formula	space group	functional	result
δ-Pu	Fm-3m	r²SCAN	permittivity at 633 nm (ε1) -15; permittivity at 633 nm (ε2) 38
RbBaUBr6	P-31c	r2SCAN+U	other spins edge below the valence band top 2.51 eV; other spins edge above the conduction band bottom 0.29 eV
AgCa2O6W	P2_1/c, #14	r²SCAN	field gradient Vzz (Ag) 11.6 ×10²¹ V/m²; field gradient's asymmetry (Ag) 0.18; field gradient Vzz (Ca) -2.96 ×10²¹ V/m²; field gradient's asymmetry (Ca) 0.44; quadrupole coupling size (Ca) 2.92 MHz; highest NQR line (Ca) 0.613 MHz
Ca3NSi	Pm-3m, #221	r²SCAN	colour CIELAB (L*) 49; colour CIELAB (a*) -5; colour CIELAB (b*) -13; colour CIELAB (C*) 14